First-principles data

CuBSSe (space group No. 24), Si-on-B substitution (SiB), 1/10 substitution | SevenNet-0+D3(BJ) (machine-learned potential) | substitution energy -0.11 eV
YRu2Ga2B (space group No. 123), Mn-on-Ru substitution (MnRu), 1/8 substitution | PET-OMat-S (machine-learned potential) | substitution energy 0.50 eV